DFT results

Q: What does HSE06 give for a (10-11)-oriented Ir2Pd3 surface (R-3m) (4.7 Å thick film)?
A: The N(E) within ~0.2 eV of EF is 0.802 states/eV per atom.

Task: estimate the PBEsol result for a (100)-oriented Fe4Pt2Pd2Ni surface (C2/m) (16.1 Å thick film).
Answer: N(E) within ~0.2 eV of EF 0.861 states/eV per atom, spin polarization near the Fermi level -53.88 % and max. atomic spin moment ms 3.061 Bohr magnetons

Q: What does HISS+SOC give for a (101)-oriented MoIr surface (P4/mmm) (8.9 Å thick film)?
A: The N(E) within ~0.2 eV of EF is 0.568 states/eV per atom.

Q: What does optB88-vdW give for Pd2CuIn (I4/mmm)?
A: The N(E) within ~0.2 eV of EF is 0.246 states/eV per atom and the Fermi-surface average of vF is 10.25 10⁵ m/s.

Task: estimate the HISS result for ScS (P6_3/mmc).
Answer: N(E) within ~0.2 eV of EF 0.379 states/eV per atom and Fermi-surface average of vF 5.902 10⁵ m/s

Q: What does HSEsol give for IrPtNi3Al5 (P4mm)?
A: The N(E) within ~0.2 eV of EF is 0.272 states/eV per atom.

Q: What does HSE06 give for a (010)-oriented NiCu5Al6 surface (Cmmm) (6.2 Å thick film)?
A: The N(E) within ~0.2 eV of EF is 0.246 states/eV per atom.

Q: What does vdW-DF-C09 give for a slab cut parallel to the (100) plane of TaRuRhGe (about 8 Å thick, with platinum in place of the outermost rhodium)?
A: The N(E) within ~0.2 eV of EF is 0.586 states/eV per atom.